Simulation summary

Si-O hydrolysis step in acidic wet etching of low-k OSG (modeled by the Si(CH3)2(OH)-OH cluster) with aqueous H3O⁺, 3 extra explicit H2O, [etchant] = 1 M, associative pathway | ωB97M-V/SMD//B3LYP-D4 (remark: this method missed its lab check; the change with temperature is unreliable; probably too high, as the hydronium must stay beside the bond) | largest free energy barrier at 80 °C measured from the reactants or any preceding minimum: 84.5 kJ mol⁻¹ | log10 of the Eyring rate constant per bond (s⁻¹) at 80 °C and 1 M etchant: 0.4 | largest free energy barrier at 160 °C measured from the reactants or any preceding minimum: 99.9 kJ mol⁻¹ | log10 of the Eyring rate constant per bond (s⁻¹) at 160 °C and 1 M etchant: 0.9